Computed values

Crystal & Space group & Method & Electric field gradient V$_{zz}$ at Zr [×10²¹ V/m²] & Zirconium electric field gradient (EFG) asymmetry parameter & Modulus of the zirconium nuclear quadrupole coupling e²Qq/h [MHz] & Highest-frequency Zr NQR line [MHz] & Electric field gradient V$_{zz}$ at Cu [×10²¹ V/m²] & Copper electric field gradient (EFG) asymmetry parameter \\
\hline
Zr$_2$Cu$_4$As$_5$ & I4/mmm & DFT-r2SCAN & -0.05 & 0.00 & 0.202 & 0.061 & -1.10 & 0.24 \\